Computed values

Within r2SCAN, at 300 K with vibrations, Ti2AlB2 (space group P-6m2) is found to have a volume at 300 K with vibrations by r2SCAN of 12.13 Å³ per atom.
CuCo2S4 (space group Fd-3m) was studied in r2SCAN, where its energy of formation equals -0.5 eV/atom.
Within r2SCAN, Ca₂SbN₃ (space group No. 12) is found to have a density of 5.05 g/cm³, an energy above competing phases of 74 meV/atom and a cohesive energy of 4.17 eV/atom.
Within r2SCAN, YAgSn₂ (space group No. 140) is found to have an energy of formation of -0.5 eV/atom.